InKSbH (space group R3m, rhombohedral) / HSE06 hybrid DFT / unit-cell edge length a 4.568 Å / c lattice constant 19.55 Å / theoretical density 3.900 g cm⁻³ / mean nearest-neighbour distance 2.332 Å / separation of the closest pair of atoms 1.825 Å
Ga5As2Sb3 (space group I-4m2, tetragonal) / HSE06 hybrid DFT / unit-cell edge length a 4.220 Å / c lattice constant 29.70 Å / theoretical density 5.423 g cm⁻³ / mean nearest-neighbour distance 2.569 Å / separation of the closest pair of atoms 2.510 Å
SnAg2CaS4 (space group I-42m, tetragonal) / r2SCAN meta-GGA / unit-cell edge length a 6.158 Å / c lattice constant 10.81 Å
Pt5Ni3 (space group P4/mmm), Zn substituting for Ni (site 1 of 2), 8.33% Zn / DFT (PBEsol) / unit-cell edge length a 2.704 Å / c lattice constant 14.73 Å / mean distance between the dopant and its 12 nearest neighbours 2.650 Å / per-atom volume change ΔV/V0 0.469 %
Al3In3B2N8 (space group Cmm2, orthorhombic) / r2SCAN meta-GGA / unit-cell edge length a 6.231 Å / cell length b 6.267 Å / c lattice constant 8.829 Å
In3Ga5Sb8 (space group P3m1) / r2SCAN meta-GGA / unit-cell edge length a 4.434 Å / c lattice constant 29.36 Å
Ga2ZnRuSc4 (space group R-3m, rhombohedral) / r2SCAN meta-GGA / unit-cell edge length a 4.662 Å / c lattice constant 22.79 Å / theoretical density 5.642 g cm⁻³ / mean nearest-neighbour distance 2.813 Å / separation of the closest pair of atoms 2.785 Å
Ga2InAs3 (space group Pmm2, orthorhombic) / r2SCAN meta-GGA / unit-cell edge length a 4.102 Å / cell length b 12.34 Å / c lattice constant 5.817 Å
TiCo3 (space group C2/m), Ta substituting for Ti (site 1 of 2), 1 in 9 / r2SCAN meta-GGA (remark: doubtful) / unit-cell edge length a 8.810 Å / cell length b 5.065 Å / c lattice constant 6.929 Å / mean distance between the dopant and its 12 nearest neighbours 2.572 Å / per-atom volume change ΔV/V0 0.216 %
Sn3Ge2 (space group C2, monoclinic), In replacing Sn (site 1 of 6), 1/18 substitution / r2SCAN meta-GGA / unit-cell edge length a 6.197 Å / cell length b 31.37 Å / c lattice constant 4.358 Å / mean distance between the dopant and its 4 nearest neighbours 2.717 Å / per-atom volume change ΔV/V0 -0.111 %
IrFeHf2 (space group Fm-3m, cubic), Mn replacing Fe, 1/8 substitution / r2SCAN meta-GGA / unit-cell edge length a 6.426 Å / mean distance between the dopant and its 8 nearest neighbours 2.779 Å / per-atom volume change ΔV/V0 -0.188 %
Ge7SSe2Te4 (space group Cm, monoclinic) / r2SCAN meta-GGA / unit-cell edge length a 7.713 Å / cell length b 4.070 Å / c lattice constant 23.42 Å